First-principles data

orthorhombic Lu<sub>2</sub>IrCrO<sub>8</sub> (space group Cmmm, orthorhombic) by vdW-DF-cx → net magnetic moment 0.2 μB per atom
Ir5Pt3Ni2 (space group Cm), Cm order with 52% unlike pairs by r²SCAN → net magnetic moment 0.2 μB per atom